Simulation summary

InGaZnO<sub>4</sub> (amorphous, quench rate = 3 K/ps), O atom (neighbours Ga at 1.78 Å (which has 4 O), Zn at 2.02 Å (4 O), In at 2.18 Å (5 O); 2.22 Å from the defect) at an O vacancy (charge +2; the missing O was bonded to 2 In and 1 Ga; nearest metals In at 2.5 Å, In at 2.6 Å, Ga at 2.6 Å, Ga at 3.2 Å and Zn at 3.2 Å) / r2SCAN meta-GGA (remark: not checked against measurements; a learned potential made the glass; without the cell's charged background, about 0.2 eV higher per unit of positive charge; with the core hole its sign may differ) / O 1s BE shift (initial state only) vs. mean O BE of the defect-free film -0.37 eV / O 1s binding energy shift in the initial-state approximation, relative to the same atom without the defect -0.66 eV